Simulation summary

An O atom (bonded to 2 Ga and 1 Zn at 1.82 to 1.87 Å) in amorphous In-Ga-Zn-O (In:Ga:Zn = 1:4:1) (defect-free, melt-quenched sample 5) was studied in r²SCAN (remark: such values missed their lab check; a learned potential made the glass), where its ¹⁷O NMR quadrupolar coupling parameter C_Q equals 5.57 MHz and its electric field gradient asymmetry parameter equals 0.59.
An O atom (bonded to 3 In and 1 Zn at 2.04 to 2.27 Å) in amorphous In-Ga-Zn-O (In:Ga:Zn = 4:1:1) (defect-free, melt-quenched sample 7) was studied in r²SCAN (remark: such values missed their lab check; a learned potential made the glass), where its ¹⁷O NMR quadrupolar coupling parameter C_Q equals 1.96 MHz and its electric field gradient asymmetry parameter equals 0.11.
Within HSE06 on r²SCAN geometries, an O atom (bonded to 1 In and 2 Ga; 3.80 Å from the defect) at interstitial H (charge -1; as H on metal; nearest metals In at 1.9 Å, In at 2.0 Å, Ga at 2.7 Å, In at 3.1 Å and Zn at 3.2 Å) in amorphous In-Ga-Zn-O (In:Ga:Zn = 2:3:1) (remark: such values missed their lab check; a learned potential made the glass; usually not the lowest form at this charge; includes a lasting rearrangement of the glass) is found to have a ¹⁷O NMR quadrupolar coupling parameter C_Q of 5.34 MHz.
An O atom (bonded to 2 Ga and 1 Zn; 3.56 Å from the defect) at an O vacancy holding one H (charge +1; as H on metal; the missing O was bonded to 3 Ga; nearest metals Ga at 1.9 Å, Ga at 2.0 Å, Ga at 2.3 Å, Ga at 3.4 Å and Ga at 3.4 Å) in amorphous gallium zinc oxide with an atomic Ga:Zn ratio of 5:1 was studied in r²SCAN (remark: such values missed their lab check; a learned potential made the glass), where its ¹⁷O NMR quadrupolar coupling parameter C_Q equals 4.09 MHz and its electric field gradient asymmetry parameter equals 0.74.
Within r²SCAN, an O atom (bonded to 3 In and 1 Zn at 2.01 to 2.25 Å) in amorphous In-Ga-Zn-O (In:Ga:Zn = 2:1:3) (defect-free, melt-quenched sample 4) (remark: such values missed their lab check; a learned potential made the glass) is found to have a ¹⁷O NMR quadrupolar coupling parameter C_Q of -3.02 MHz and an electric field gradient asymmetry parameter of 0.36.
An O atom (bonded to 4 In at 2.13 to 2.32 Å) in amorphous indium zinc oxide with an atomic In:Zn ratio of 5:1 (defect-free, melt-quenched sample 5) was studied in HSE06 on r²SCAN geometries (remark: such values missed their lab check; a learned potential made the glass), where its ¹⁷O NMR quadrupolar coupling parameter C_Q equals -3.52 MHz.
Within HSE06 on r²SCAN geometries, an O atom (bonded to 2 In and 1 Zn; 2.83 Å from the defect) at interstitial H (charge -1; as a hydroxyl; nearest metals In at 2.6 Å, In at 2.8 Å, In at 2.8 Å, In at 2.8 Å and In at 3.2 Å) in amorphous In-Zn oxide (In:Zn = 2:1) (remark: such values missed their lab check; a learned potential made the glass; it may ionize in a larger cell; metals trap two of the electrons, and in HSE06 such forms are almost never as stable as charge +1; includes a lasting rearrangement of the glass) is found to have a ¹⁷O NMR quadrupolar coupling parameter C_Q of 5.12 MHz.
An O atom (bonded to 2 In and 1 Ga; 3.14 Å from the defect) at an O vacancy (charge +2; the missing O was bonded to 3 In; nearest metals In at 2.2 Å, In at 2.3 Å, In at 2.5 Å, In at 3.4 Å and In at 3.4 Å) in amorphous In-Ga oxide (In:Ga = 2:1) was studied in LAK on r²SCAN geometries (remark: such values missed their lab check; a learned potential made the glass), where its ¹⁷O NMR quadrupolar coupling parameter C_Q equals 5.40 MHz.
An O atom (bonded to 3 Ga at 1.84 to 1.99 Å) (the higher in coupling of 2 such) in amorphous form of Ga2O3 (defect-free, melt-quenched sample 8) was studied in r²SCAN (remark: such values missed their lab check; a learned potential made the glass), where its ¹⁷O NMR quadrupolar coupling parameter C_Q equals 5.88 MHz and its electric field gradient asymmetry parameter equals 0.72.
An O atom (bonded to 1 Ga and 3 Zn; 3.20 Å from the defect) at an O vacancy with one H 3.5 Å away (charge -1; as H on metal; the missing O was bonded to 3 In and 1 Zn; the metals nearest to the vacant site are Zn at 1.5 Å, Zn at 1.7 Å, Zn at 1.8 Å, Zn at 2.4 Å and Zn at 3.2 Å) in amorphous form of InGaZnO4 was studied in HSE06 on r²SCAN geometries (remark: such values missed their lab check; a learned potential made the glass; metals trap two of the electrons, and in HSE06 such forms are almost never as stable as charge +1; includes a lasting rearrangement of the glass), where its ¹⁷O NMR quadrupolar coupling parameter C_Q equals 1.67 MHz.
An O atom (bonded to 3 In and 1 Ga at 1.94 to 2.21 Å) in amorphous In-Ga-Zn-O (In:Ga:Zn = 10:1:1) (defect-free, melt-quenched sample 6) was studied in r²SCAN (remark: such values missed their lab check; a learned potential made the glass), where its ¹⁷O NMR quadrupolar coupling parameter C_Q equals -2.12 MHz and its electric field gradient asymmetry parameter equals 0.47.
An O atom (bonded to 1 In and 2 Ga; 3.74 Å from the defect) at an O vacancy holding two H (charge 0; as two H on metals; the missing O was bonded to 3 Ga; nearest metals Ga at 1.9 Å, Ga at 2.0 Å, Ga at 2.1 Å, Ga at 3.7 Å and Ga at 3.9 Å) in amorphous In-Ga oxide (In:Ga = 1:5) was studied in HSE06 on r²SCAN geometries (remark: such values missed their lab check; a learned potential made the glass), where its ¹⁷O NMR quadrupolar coupling parameter C_Q equals 6.32 MHz.